DFT results

PBEsol run on orthorhombic HfRhPtAu (No. 47) finished: bulk modulus = 232 GPa
PET-OMat-S (machine-learned potential) run on tetragonal AlNiP (No. 129) finished: bulk modulus = 118 GPa
HSE06 run on tetragonal RhNiCd₂ (No. 123) finished: bulk modulus = 135 GPa
PET-MAD-S 1.6 (machine-learned potential) run on orthorhombic TaV₅Sn₆ (No. 71) finished: bulk modulus = 98 GPa